Simulation summary

DFT-PBEsol run on PtPd5Cu6 in #65 finished: volume = 13 Å³ per atom
r²SCAN+D3(BJ) run on ZrHf2S6 in #162 finished: volume = 22 Å³ per atom
DFT-PBEsol run on ordered InP0.5As0.5 in #187 finished: volume = 22 Å³ per atom
DFT (r2SCAN) run on Y2Pd4Sn in R-3m finished: volume = 20 Å³ per atom